Within MACE-MPA-0 (machine-learned potential), the (110) surface of tetragonal Pt2GeSi (space group P4mm) (7.3 Å film) is found to have a surface energy σ of 0.72 J/m^2.

The (11-20) surface of LuF3 (space group P-3m1) (7.7 Å film) was studied in r2SCAN meta-GGA, where its surface energy σ equals 0.58 J/m^2.